{"formula": "TaVW₂ intermetallic", "sg": "P2/m", "xc": "PBE", "mean distance from the Ta site to its 14 nearest neighbours [Å]": 2.934}